Simulation summary

Q: What does PBEsol give for CaZrNi6B [P4mm]?
A: The density of states within about 0.2 eV of the Fermi energy is 0.415 states/eV per atom.

Task: estimate the r2SCAN result for AuGa2 [No. 164].
Answer: density of states within about 0.2 eV of the Fermi energy 0.332 states/eV per atom, G_Hill 20.04 GPa, Young's modulus E in the Hill approximation 54.85 GPa, second-order elastic constant C11 73.77 GPa, second-order elastic constant C12 51.35 GPa and second-order elastic constant C13 81.68 GPa

Task: estimate the PBEsol result for MoCoNi [No. 107].
Answer: density of states within about 0.2 eV of the Fermi energy 1.171 states/eV per atom, mean Fermi velocity ⟨v_F⟩ 2.848 10⁵ m/s, DOS spin polarization near E_F -24.69 % and max. atomic spin moment m_s 0.782 μ_B

Q: What does r2SCAN give for AlLi [No. 187]?
A: The density of states within about 0.2 eV of the Fermi energy is 0.256 states/eV per atom and the mean Fermi velocity ⟨v_F⟩ is 9.836 10⁵ m/s.

Task: estimate the SCAN result for Ta6AgAl [No. 200] (biaxial ε_∥ = +1.5%, (001) plane).
Answer: density of states within about 0.2 eV of the Fermi energy 1.286 states/eV per atom

Task: estimate the PBE result for a 2D sheet of NiAsS3 (at the lattice parameters of NiPS3).
Answer: density of states within about 0.2 eV of the Fermi energy 0.524 states/eV per atom, DOS spin polarization near E_F 54.99 % and max. atomic spin moment m_s 0.656 μ_B

Q: What does PBEsol give for TiW [No. 11] ((001) plane strained biaxially by +1.5%, remaining dimensions unchanged)?
A: The density of states within about 0.2 eV of the Fermi energy is 1.197 states/eV per atom, the mean Fermi velocity ⟨v_F⟩ is 3.270 10⁵ m/s, the strain energy is 9.761 meV atom⁻¹ and the average in-plane stress (tensile positive) is 6.394 GPa.

Q: What does optB88-vdW give for Zr2HfTaGe4 [No. 47] (biaxial ε_∥ = -0.5%, (010) plane)?
A: The density of states within about 0.2 eV of the Fermi energy is 0.438 states/eV per atom.

Task: estimate the revPBE result for CeFeCoGe2 [No. 119] (remark: doubtful).
Answer: density of states within about 0.2 eV of the Fermi energy 1.069 states/eV per atom

Q: What does r2SCAN+rVV10 give for TiTaGe2Si2 [F222] (-2.25% uniaxial strain along [100])?
A: The density of states within about 0.2 eV of the Fermi energy is 0.259 states/eV per atom.

Q: What does GFN1-xTB (tight binding) give for SiGe [P63/mmc]?
A: The density of states within about 0.2 eV of the Fermi energy is 0.495 states/eV per atom, the mean Fermi velocity ⟨v_F⟩ is 6.305 10⁵ m/s and the E − E(R3) is 368.4 meV atom⁻¹.

Q: What does PBEsol give for Pb2NbTiO6 [No. 99]?
A: The density of states within about 0.2 eV of the Fermi energy is 0.269 states/eV per atom.

Task: estimate the PBEsol result for ZrW2Mo [P2/m] (at 20 GPa).
Answer: density of states within about 0.2 eV of the Fermi energy 0.668 states/eV per atom and mean Fermi velocity ⟨v_F⟩ 5.684 10⁵ m/s

Q: What does PBE give for Na6CSe [No. 187]?
A: The density of states within about 0.2 eV of the Fermi energy is 0.219 states/eV per atom.

Q: What does LAK give for HfCoNi2Si4 [Pm]?
A: The density of states within about 0.2 eV of the Fermi energy is 0.423 states/eV per atom.

Task: estimate the PBEsol result for Ti2VCN2 [No. 164] (remark: doubtful).
Answer: density of states within about 0.2 eV of the Fermi energy 0.468 states/eV per atom

Q: What does PBEsol give for RuCo5 [C2/m]?
A: The density of states within about 0.2 eV of the Fermi energy is 1.508 states/eV per atom, the DOS spin polarization near E_F is -27.13 % and the max. atomic spin moment m_s is 1.635 μ_B.

Q: What does PBE give for Mo2Ru [No. 225]?
A: The density of states within about 0.2 eV of the Fermi energy is 1.146 states/eV per atom and the mean Fermi velocity ⟨v_F⟩ is 4.136 10⁵ m/s.

Q: What does LDA give for Pt3Se4Te2 [C2/m]?
A: The density of states within about 0.2 eV of the Fermi energy is 0.288 states/eV per atom.

Q: What does PBEsol give for KCu4Se3 [P4/mmm] (+1.2% uniaxial strain along [100])?
A: The density of states within about 0.2 eV of the Fermi energy is 0.395 states/eV per atom, the strain energy is 0.388 meV atom⁻¹ and the applied uniaxial stress (σ > 0 for tension) is 0.607 GPa.

Q: What does WC give for Mn2P [No. 189]?
A: The density of states within about 0.2 eV of the Fermi energy is 0.884 states/eV per atom, the DOS spin polarization near E_F is 30.16 % and the max. atomic spin moment m_s is 2.443 μ_B.
In experiments on it, the ordered moment is 1.68 μB (hexagonal, for Mn, 4.2 K, Mn II site).

Q: What does SCAN give for Mg3Pb [No. 194] (at the lattice parameters of Mg3Ge)?
A: The density of states within about 0.2 eV of the Fermi energy is 0.313 states/eV per atom.

Task: estimate the WC result for Heusler Ni2MnSn.
Answer: density of states within about 0.2 eV of the Fermi energy 0.622 states/eV per atom, mean Fermi velocity ⟨v_F⟩ 4.545 10⁵ m/s, DOS spin polarization near E_F -25.71 % and max. atomic spin moment m_s 3.639 μ_B

Task: estimate the PW91 result for NiCuZn4 [No. 191].
Answer: density of states within about 0.2 eV of the Fermi energy 0.285 states/eV per atom

Task: estimate the optB88-vdW result for GeSn7 [P-43m] (-0.8% uniaxial strain along [110]).
Answer: density of states within about 0.2 eV of the Fermi energy 0.102 states/eV per atom, strain energy 0.384 meV atom⁻¹ and applied uniaxial stress (σ > 0 for tension) -0.434 GPa

Q: What does r2SCAN give for a 2D sheet of NbMoTe4?
A: The density of states within about 0.2 eV of the Fermi energy is 0.632 states/eV per atom.

Q: What does r2SCAN give for CoPd3Ge2Si2 [No. 6] (pressure: 6 GPa)?
A: The density of states within about 0.2 eV of the Fermi energy is 0.270 states/eV per atom.

Q: What does LDA give for PtPd2CoSi4 [No. 6]?
A: The density of states within about 0.2 eV of the Fermi energy is 0.236 states/eV per atom.

Q: What does r2SCAN give for Au2CuInSb [No. 156]?
A: The density of states within about 0.2 eV of the Fermi energy is 0.329 states/eV per atom.

Q: What does vdW-DF give for Ta2Se5 [Cmmm]?
A: The density of states within about 0.2 eV of the Fermi energy is 0.699 states/eV per atom.

Task: estimate the PBE result for MnNiP [No. 189] ((0001) plane strained biaxially by -3.6%, remaining dimensions unchanged).
Answer: density of states within about 0.2 eV of the Fermi energy 0.637 states/eV per atom, DOS spin polarization near E_F -33.42 % and max. atomic spin moment m_s 2.086 μ_B

Task: estimate the LDA result for NbZrO4 [No. 115].
Answer: density of states within about 0.2 eV of the Fermi energy 0.632 states/eV per atom